Calculations on CH3CHCHC(CH3)O adsorbed on Al/Cu-terminated η2-CuAl(001) (axes b < c < a) with rev-vdW-DF2 (remark: this method missed its lab check on binding energies) yield a Gibbs adsorption energy within the harmonic approximation at 200 °C and 10 Pa of -1.37 eV, a Gibbs adsorption energy within the harmonic approximation at 300 °C and 10 Pa of -1.07 eV and a Gibbs adsorption energy within the harmonic approximation at 400 °C and 10 Pa of -0.77 eV.